| formula | case | functional | energy of the S = 1 state relative to the S = 2 state [kJ/mol] | energy of the S = 0 state relative to the S = 2 state [kJ/mol] |
|---|---|---|---|---|
| gaseous Fe(tBu-amd)2 | from the crystal with space group Aea2, 2 formula units per primitive cell | r²SCAN on an unrelaxed geometry taken from a crystal | 84 | 234 |